Simulation summary

Cu [Fm-3m], Ag-H pair (Ag on Cu's site and interstitial H), 108-site supercell, 4.00 Å apart, sharing 1 host neighbour, H beside 6 Cu; RPBE on rescaled r²SCAN geometries (remark: not checked against measurements); binding energy (positive for attraction): 0.000 eV